First-principles data

## amorphous Ga-Zn mixed oxide with a molar Ga-to-Zn ratio of 1:2, Zn atom (neighbours O at 1.96, 1.96, 2.02 and 2.06 Å; nearest metal Zn at 2.79 Å; 4.03 Å from the defect) at an O vacancy (charge +1; the missing O was bonded to 2 Ga and 1 Zn; nearest metals Zn at 1.8 Å, Ga at 1.9 Å, Ga at 2.3 Å, Zn at 2.8 Å and Ga at 3.4 Å)
LAK on r2SCAN geometries results
remark: a learned potential made the glass; it may ionize in a larger cell; this form is never the stable one in HSE06
net s spin on the atom (in its PAW sphere): 0.004 electrons
net p spin on the atom (in its PAW sphere): 0.002 electrons
net d spin on the atom (in its PAW sphere): 0.003 electrons

## SiO2 on Si0.75Ge0.25(001) strained to Si, Si dangling bond (backed by two Si and one Ge, a model of the Pb1 centre) near the interface, 1.0 Å into the Si0.75Ge0.25 from interface 1, total charge 0, reaction: Si• + HF → Si-F + H
LC-ωPBE results
remark: one path at one site in one model; a route with other bond changes is lower; an end point may not be fully relaxed; more than one step, with one saddle converged; not checked against measurements
energy of the transition state relative to the neutral dangling bond alone and HF in the gas: 2.14 eV